Q: What does r²SCAN+rVV10 give for tetragonal ZnSnAs2 (100) with a cubic NaBr (100) overlayer?
A: The work per unit area to separate the interface into two free surfaces is 0.348 J m-2, the shortest nearest-neighbor distance across the interface is 2.99 Å and the interface dipole (ID) is -0.533 eV.

Task: estimate the r²SCAN+rVV10 result for Fm-3m NaBr(110) on P-4m2 InGaAs2(100) [zincblende (110)], fit 2.
Answer: work per unit area to separate the interface into two free surfaces 0.677 J m-2, shortest nearest-neighbor distance across the interface 2.85 Å and interface dipole (ID) -0.836 eV

Task: estimate the r²SCAN+rVV10 result for hexagonal BeO (11-20) with an olivine-type BeAl2O4 (010) overlayer, coincidence cell 2.
Answer: work per unit area to separate the interface into two free surfaces 1.42 J m-2, shortest nearest-neighbor distance across the interface 1.63 Å and interface dipole (ID) -0.357 eV

Q: What does r²SCAN+rVV10 give for Fm-3m SrO(100) on P42/nmc HfO2(001)?
A: The work per unit area to separate the interface into two free surfaces is 0.951 J m-2, the shortest nearest-neighbor distance across the interface is 2.56 Å and the interface dipole (ID) is -2.02 eV.